compound; symmetry; system; method; result
chalcopyrite MgSnSb2; -; indium substitutional on tin, sublattice concentration 1/10; r2SCAN meta-GGA; "lattice constant a 6.560 Å; lattice constant c 12.91 Å; avg. dopant–NN distance (4 neighbors) 2.826 Å; change in cell volume per atom -0.141 %"
Ru5Ir6Co; Immm; -; r2SCAN meta-GGA; "lattice constant a 3.792 Å; lattice parameter b 7.606 Å; lattice constant c 11.39 Å; crystallographic density D_x 17.36 g/cm3; ⟨d_NN⟩ 2.668 Å; minimum nearest-neighbour distance 2.656 Å"
In3GaP4; #6; -; r2SCAN meta-GGA; "lattice constant a 6.723 Å; lattice parameter b 4.080 Å; lattice constant c 7.091 Å"
Ag4BiSb; #216; tin substitutional on bismuth, sublattice concentration 1/4; r2SCAN meta-GGA; "lattice constant a 7.972 Å; avg. dopant–NN distance (16 neighbors) 3.302 Å; change in cell volume per atom -0.644 %"
Pd2AgSe4; #141; copper substitutional on silver, sublattice concentration 1/4; DFT (PBEsol); "lattice constant a 7.474 Å; lattice constant c 10.59 Å; avg. dopant–NN distance (4 neighbors) 2.419 Å; change in cell volume per atom -1.911 %"
Ba2Sc2O5; #46; -; r2SCAN meta-GGA; "lattice constant a 16.31 Å; lattice parameter b 6.064 Å; lattice constant c 5.935 Å"
TiPt12Sn3; P4/mmm; -; r2SCAN meta-GGA; "lattice constant a 3.993 Å; lattice constant c 16.06 Å"
YRh3B2; #191; aluminum substitutional on boron, sublattice concentration 1/12; r2SCAN meta-GGA; "lattice constant a 5.390 Å; lattice constant c 3.183 Å; avg. dopant–NN distance (6 neighbors) 2.470 Å; change in cell volume per atom 2.057 %"
Mg3HgSe4; #31; zinc substitutional on mercury, sublattice concentration 1/4; HSE06 hybrid DFT; "lattice constant a 8.468 Å; lattice parameter b 7.335 Å; lattice constant c 6.882 Å; avg. dopant–NN distance (4 neighbors) 2.499 Å; change in cell volume per atom -1.441 %"
PdAg3; #194; lithium substitutional on silver, sublattice concentration 1/18; r2SCAN meta-GGA; "lattice constant a 5.707 Å; lattice constant c 4.676 Å; avg. dopant–NN distance (12 neighbors) 2.839 Å; change in cell volume per atom -0.780 %"
Hf6PtSe2; #157; iodine substitutional on selenium, sublattice concentration 1/12; r2SCAN meta-GGA; "lattice constant a 7.485 Å; lattice constant c 3.639 Å; avg. dopant–NN distance (9 neighbors) 2.976 Å; change in cell volume per atom 0.802 %"
Ti7WSn2C4P2; #156; middle dopant pair; r2SCAN meta-GGA; "lattice constant a 6.345 Å; lattice constant c 12.53 Å; minimum distance between the two tungsten atoms 4.260 Å"